First-principles data

Compound & System & Theory & Remark & Total EI cross section (10 eV) [Å²] & Total EI cross section (12 eV) [Å²] & Total EI cross section (15 eV) [Å²] & Total EI cross section (20 eV) [Å²] & Total EI cross section (30 eV) [Å²] & Total EI cross section (50 eV) [Å²] \\
\hline
gaseous TeMe(SH) & name: methyl(sulfanyl)tellurium & binary-encounter-Bethe (BEB) theory on Hartree-Fock orbitals with an ωB97M-V threshold & not checked against measurements & 0.573 & 1.62 & 3.47 & 6.38 & 9.95 & 12.2 \\
gaseous ZrCpF3 & name: (cyclopentadienyl)trifluorozirconium & binary-encounter-Bethe (BEB) theory on Hartree-Fock orbitals with an ωB97M-V threshold & not checked against measurements; Hartree-Fock's electronic state may differ from DFT's & 0.0424 & 0.608 & 1.39 & 3.83 & 8.73 & 13.5 \\
gaseous RuBr2(CO)3 & name: dibromotricarbonylruthenium & binary-encounter-Bethe (BEB) theory on Hartree-Fock orbitals with an ωB97M-V threshold & not checked against measurements; Hartree-Fock's electronic state may differ from DFT's & 0.148 & 1.28 & 3.71 & 7.35 & 13.2 & 18.2 \\
gaseous BH2(NEt2) & name: (diethylamino)borane & binary-encounter-Bethe (BEB) theory on Hartree-Fock orbitals with an ωB97M-V threshold & not checked against measurements & 0.0874 & 0.364 & 1.40 & 4.62 & 9.69 & 14.0 \\
gaseous HfCl3(NMe2) & name: trichloro(dimethylamido)hafnium & binary-encounter-Bethe (BEB) theory on Hartree-Fock orbitals with an ωB97M-V threshold & not checked against measurements; Hartree-Fock's electronic state may differ from DFT's & 0.125 & 0.423 & 2.10 & 6.77 & 13.3 & 18.6 \\
gaseous IrCl3(NH2) & name: amidotrichloroiridium & binary-encounter-Bethe (BEB) theory on Hartree-Fock orbitals with an ωB97M-V threshold & not checked against measurements; Hartree-Fock's electronic state may differ from DFT's & 0.00809 & 0.271 & 2.10 & 5.78 & 10.9 & 15.3 \\
gaseous CHFCl & name: chlorofluoromethyl radical & binary-encounter-Bethe (BEB) theory on Hartree-Fock orbitals with an ωB97M-V threshold & not checked against measurements & 0.0579 & 0.199 & 0.599 & 1.65 & 3.52 & 5.31 \\
gaseous LuOCl & name: chlorooxolutetium & binary-encounter-Bethe (BEB) theory on Hartree-Fock orbitals with an ωB97M-V threshold & not checked against measurements; Hartree-Fock's electronic state may differ from DFT's & 0.0888 & 0.534 & 2.06 & 4.20 & 6.75 & 8.89 \\
gaseous guan & name: the neutral radical of the N,N'-diisopropyl-2-dimethylamidoguanidinato ligand & binary-encounter-Bethe (BEB) theory on Hartree-Fock orbitals with an ωB97M-V threshold & not checked against measurements & 0.161 & 0.606 & 2.43 & 8.22 & 17.5 & 25.8 \\
gaseous SiCl(NHMe) & name: chloro(methylamido)silicon & binary-encounter-Bethe (BEB) theory on Hartree-Fock orbitals with an ωB97M-V threshold & not checked against measurements & 0.138 & 0.673 & 2.00 & 4.56 & 8.13 & 10.9 \\
gaseous LuMe3 & name: trimethyllutetium & binary-encounter-Bethe (BEB) theory on Hartree-Fock orbitals with an ωB97M-V threshold & not checked against measurements; Hartree-Fock's electronic state may differ from DFT's & 0.455 & 1.28 & 2.97 & 6.36 & 10.5 & 13.6 \\
gaseous GaCl2(Me-amd) & name: dichloro(N,N'-dimethylacetamidinato)gallium & binary-encounter-Bethe (BEB) theory on Hartree-Fock orbitals with an ωB97M-V threshold & not checked against measurements & 0.218 & 0.626 & 2.68 & 7.24 & 14.2 & 20.3 \\
gaseous MeSH & name: methanethiol & binary-encounter-Bethe (BEB) theory on Hartree-Fock orbitals with an ωB97M-V threshold & not checked against measurements & 0.114 & 0.519 & 1.31 & 2.94 & 5.18 & 6.86 \\
gaseous GeCl2I & name: dichloroiodogermyl radical & binary-encounter-Bethe (BEB) theory on Hartree-Fock orbitals with an ωB97M-V threshold & not checked against measurements & 0.106 & 0.690 & 2.65 & 6.31 & 10.7 & 13.8 \\
gaseous GeH(SiH3) & name: hydrido(silyl)germanium & binary-encounter-Bethe (BEB) theory on Hartree-Fock orbitals with an ωB97M-V threshold & not checked against measurements & 0.386 & 1.16 & 2.71 & 5.01 & 7.82 & 9.20 \\
gaseous Ru(PF3)4 & name: tetrakis(trifluorophosphine)ruthenium & binary-encounter-Bethe (BEB) theory on Hartree-Fock orbitals with an ωB97M-V threshold & not checked against measurements; Hartree-Fock's electronic state may differ from DFT's & 0.218 & 0.635 & 1.62 & 3.79 & 10.6 & 18.7 \\